Computed values

crystal, symmetry, system, functional, remark, surface energy [J/m²]
orthorhombic Hf3P(010) slab, Cmcm, 15.4 Å thick layer, DFT (r2SCAN), -, 2.0
tetragonal CdSnBi2(110) slab, I-42d, 9.5 Å thick layer, r2SCAN+SOC, doubtful: it includes the strain energy of another functional's geometry, 0.3
orthorhombic Ba6Mg5Ag(100) slab, Cmmm, 9.0 Å thick layer, hybrid DFT (HSE06), doubtful: it includes the strain energy of another functional's geometry, 0.4
tetragonal IrPtGe4(110) slab, I41/amd, 6.3 Å thick layer, r2SCAN+rVV10+SOC, doubtful: it includes the strain energy of another functional's geometry, 1.3
monoclinic Zr6C3O2(110) slab, C2/m, 9.4 Å thick layer, DFT (PBEsol), -, 2.7
hexagonal Mg2Ni3In(10-10) slab, P63/mmc, 8.8 Å thick layer, hybrid DFT (HSE06), doubtful: it includes the strain energy of another functional's geometry, 1.4
tetragonal Ti5WZn2(100) slab, I4/mmm, 9.0 Å thick layer, DFT (PBEsol), -, 2.1
monoclinic Ni6AuZn5(001) slab, P2/m, 18.7 Å thick layer, HSE12, doubtful: it includes the strain energy of another functional's geometry, 1.7
cubic MgZrIrAl(110) slab, F-43m, 4.5 Å thick layer, DFT (LDA), doubtful: it includes the strain energy of another functional's geometry, 1.6
orthorhombic UMoC2(001) slab, Pnma, 5.5 Å thick layer, DFT (PBEsol), -, 3.3
tetragonal Hf2MnIr(110) slab, P4/mmm, 9.0 Å thick layer, hybrid DFT (HSE06), doubtful: it includes the strain energy of another functional's geometry, 1.5
monoclinic FrAlPo2(001) slab, C2/c, 12.3 Å thick layer, hybrid DFT (HSE06), -, 0.2
rhombohedral MgCd3S2Se2(11-20) slab, R3m, 10.5 Å thick layer, r2SCAN+D3(BJ)-ATM, doubtful: it includes the strain energy of another functional's geometry, 0.5
cubic RhNi3(111) slab, Pm-3m, 4.1 Å thick layer, hybrid DFT (HSE06), doubtful: it includes the strain energy of another functional's geometry, 1.5
NaHgF3, R3c, "(11-20) surface, 11.7 Å film", DFT (PBEsol), -, 0.3
Hf3RhCo2Al3, P-62m, "(10-10) surface, 11.9 Å film", DFT (PBEsol), -, 2.4